Calculated properties

compound & system & method & remark & desorption energy of the gaseous product [eV] \\
\hline
amorphous SiO₂ surface with an OH density of 4.1 nm⁻² & etch step (*O)3Si(OH) + HF(g) + HF(g) → (*O)2SiF(OH) + *OH + HF(g) (HF breaking the Si-O back bond, with a second HF as the proton's relay), starting geometry around one Si atom: Si-O bonds of 1.59, 1.61, 1.64 and 1.65 Å, in a cell of 1.45 nm² & r2SCAN+rVV10 & not checked against measurements; a better way to the gas may need less; one patch of a glass that a learned potential made; one site of one small amorphous model; the surface is metastable, as it has a lower form & 0.35 \\